Calculated properties

## Pt3Ag2 (R-3m, #166)
r2SCAN+SOC results
remark: doubtful: it includes the strain energy of another functional's geometry
enthalpy of formation: -0.03 eV/atom

## Ba2La2CoTe2O12 (R-3, #148), neutral vacancy on the O sublattice (next to 1 Te), supercell of 38 atoms
HISS results
calculated max. energy gap near EF: 3.557 eV
calculated occupied-unoccupied gap: 3.557 eV
M_tot per cell: 6 Bohr magnetons
highest spin moment of any atom: 2.721 Bohr magnetons